Simulation summary

We ran r2SCAN+rVV10 on SnB2S4 in Cccm and found that its net magnetization is 0.00 μB/atom. We ran r2SCAN on Li4Ca3Si2N6 in C2/m and found that its net magnetization is 0.00 μB/atom.